First-principles data

When AlCoTi (space group P-62m) is calculated with GGA-PBEsol, the DOS near EF (about ±0.2 eV) is 0.516 states/eV per atom, the spin polarization P close to the Fermi level is 15.26 %, the modulus of rigidity (Hill average) is 64.13 GPa, the polycrystalline Young's modulus (Hill) is 170.2 GPa, the elastic tensor component C11 is 246.6 GPa and the elastic tensor component C12 is 151.9 GPa.